## an O vacancy near the interface of SiO2 on Si3N4 (model 2), 3.2 Å into the amorphous SiO2 from interface 1, at a site bonded to 2 Si
hybrid DFT (HSE06) results
remark: one site in one model; this method missed its lab check
ε_vert(0→-1) − E_VBM(a-Si3N4): 5.02 eV
lattice relaxation energy following the vertical 0 → -1 transition: 1.00 eV
ε_vert(-1→0) − E_VBM(a-Si3N4): 2.41 eV
lattice relaxation energy following the vertical -1 → 0 transition: 1.62 eV
ΔQ (0/-1): 4.0 amu^½ Å